r²SCAN gives orthorhombic Au2GeMn [Pmma] a field gradient Vzz (Au) of 17.7 ×10²¹ V/m², a field gradient's asymmetry (Au) of 0.68, a quadrupole coupling size (Au) of 234 MHz and a highest NQR line (Au) of 126 MHz.

r2SCAN+rVV10 gives monoclinic AuBaBi2Ir [P2_1/m] a field gradient Vzz (Ir) of -6.27 ×10²¹ V/m² and a field gradient's asymmetry (Ir) of 0.26.

r²SCAN gives CaPd2Ga [R-3m] a daylight through a 10 nm film of 42 %.

r²SCAN gives Ca4LaZn5 [P4/mmm] a Curie temperature of 23 K, a mean field temperature of 60 K and a Curie Weiss temperature of 60 K.

r2SCAN+SOC gives tetragonal As2GdO2YZn2 [P4mm] a magnetic anisotropy constant of 0.12 MJ/m³ and a magnetic anisotropy energy of 0.10 meV per magnetic atom.

r²SCAN predicts that orthorhombic IrNi [Pmma] has a field gradient's asymmetry (Ni) of 0.09, a field gradient Vzz (Ir) of -6.81 ×10²¹ V/m² and a field gradient's asymmetry (Ir) of 0.12.

r2SCAN with HSE06 band edges predicts that Co_Mg in alpha-Mg2O7V2 (site 4e at 0.15 0.12 0.46) has a transition level above valence band (+2/+1) of 0.75 eV and a transition level below conduction band (0/-1) of 0.66 eV.

r²SCAN predicts that La2CoGa [P21/m] has a mean field temperature of 329 K, a magnon bandwidth of 174 meV and a slowest magnon speed of 26 km/s.